Calculated properties

YCuIn (#189) by DFT (PBEsol) => smallest principal value of the phonon-limited resistivity tensor at 300 K 13.75 μΩ-cm, resistivity anisotropy ρ_max/ρ_min 3.46, phonon contribution to the electrical resistivity at 77 K (Ziman formula) 5.00 μΩ-cm, temperature coefficient of the phonon-limited resistivity at 300 K 0.349 % per K, electron mean free time in the Drude model at 300 K 14.9 fs, Drude plasma frequency ωp from PBEsol 3.55 eV
ZrTiN2 (#123) by DFT (PBEsol) => smallest principal value of the phonon-limited resistivity tensor at 300 K 17.60 μΩ-cm, resistivity anisotropy ρ_max/ρ_min 1.17, phonon contribution to the electrical resistivity at 77 K (Ziman formula) 2.10 μΩ-cm, temperature coefficient of the phonon-limited resistivity at 300 K 0.41 % per K, electron mean free time in the Drude model at 300 K 4.1 fs, Drude plasma frequency ωp from PBEsol 7.82 eV
Ni3ZnGa2 (#191) by r2SCAN meta-GGA => smallest principal value of the phonon-limited resistivity tensor at 300 K 4.37 μΩ-cm, resistivity anisotropy ρ_max/ρ_min 4.88, r2SCAN electron-phonon resistivity at 77 K in the Ziman approximation 1.46 μΩ-cm, r2SCAN phonon-limited TCR at 300 K 0.36 % per K, Drude relaxation time at 300 K (r2SCAN) 18.4 fs, r2SCAN plasma frequency 5.35 eV
PtCuSn2 (#164) by DFT (PBEsol) => smallest principal value of the phonon-limited resistivity tensor at 300 K 8.12 μΩ-cm, resistivity anisotropy ρ_max/ρ_min 1.61, phonon contribution to the electrical resistivity at 77 K (Ziman formula) 1.91 μΩ-cm, temperature coefficient of the phonon-limited resistivity at 300 K 0.35 % per K, electron mean free time in the Drude model at 300 K 10.9 fs, Drude plasma frequency ωp from PBEsol 6.94 eV